Task: estimate the HSE06 result for Sr4Mg4GaSiSn2 (Pm) (remark: doubtful).
Answer: mixing energy relative to Sr<sub>2</sub>Mg<sub>2</sub>SiSn and Sr<sub>2</sub>Mg<sub>2</sub>GaSn in the P21/m structure -0.544 meV per atom

Task: estimate the PBEsol result for a film with its surfaces parallel to the (11-20) planes of Ti<sub>2</sub>GaN (thickness t ≈ 9 Å (ordered-cell indices)).
Answer: lattice constant a 5.136 Å, b-axis length 6.875 Å, average nearest-neighbour interatomic distance 2.167 Å and vertical distance between the top and bottom atoms 7.320 Å

Task: estimate the r2SCAN result for a (11-20) slab of Ti<sub>4</sub>AuZnC<sub>2</sub> (P-6m2) (d<sub>slab</sub> = 6.1 Å).
Answer: γ<sub>surf</sub> 2.12 J m⁻²

Q: What does MACE-MPA-0 (machine-learned potential) give for the (11-20) surface of MgMoN2 (P63/mmc) (5.8 Å film)?
A: The γ<sub>surf</sub> is 2.05 J m⁻².

Q: What does r2SCAN give for a neutral B interstitial in Sc2NO (R-3m) (28-atom cell)?
A: The DOS near E<sub>F</sub> (about ±0.4 eV) is 0.208 states/eV per atom.

Q: What does PBEsol give for a (10-10) film of Fe3Ga (about 13 Å thick, with Ti for the outermost Fe) (remark: doubtful)?
A: The DOS near E<sub>F</sub> (about ±0.2 eV) is 0.858 states/eV per atom, the near-E<sub>F</sub> spin polarization is -25.29 % and the maximum local spin moment is 2.195 μ_B.

Task: estimate the PBEsol result for the (100) surface of TiNb2As (I-4) (10.2 Å film).
Answer: DOS near E<sub>F</sub> (about ±0.2 eV) 0.908 states/eV per atom

Q: What does r2SCAN give for a (100) slab of CaMg<sub>2</sub>Zn<sub>9</sub> (C2/m) (d<sub>slab</sub> = 8.5 Å)?
A: The DOS near E<sub>F</sub> (about ±0.2 eV) is 0.345 states/eV per atom.

Task: estimate the SevenNet-l3i5 (machine-learned potential) result for ordered LaP<sub>0.25</sub>As<sub>0.75</sub> (Cmmm).
Answer: mean atomic volume 29.1 Å3/atom

Q: What does PBEsol give for a Ge-for-Sn substitution (Ge<sub>Sn</sub>) in La<sub>4</sub>SnSb<sub>2</sub> (I-42d) (substituted fraction x = 1/4)?
A: The ΔE<sub>sub</sub> is -0.04 eV.

Task: estimate the LDA result for a neutral Ge vacancy defect (Vac<sub>Ge</sub>) in ordered Ge<sub>0.2</sub>Si<sub>0.8</sub> (I4<sub>1</sub>/a) (40 atoms/cell).
Answer: theoretical largest E<sub>g</sub> near the Fermi energy 0.241 eV and theoretical E<sub>LUMO</sub> − E<sub>HOMO</sub> 0.000 eV
In the lab, Ge0.2Si0.8 (alloy, amorphous) shows an optical gap of 1.62 eV (film, hydrogenated (a-Si1-xGex:H), glow discharge).

Q: What does r2SCAN give for a S-for-N substitution (S<sub>N</sub>) (site 2 of 2) in MgSc<sub>3</sub>N (P1) (substituted fraction x = 1/6)?
A: The DOS near E<sub>F</sub> (about ±0.4 eV) is 0.854 states/eV per atom.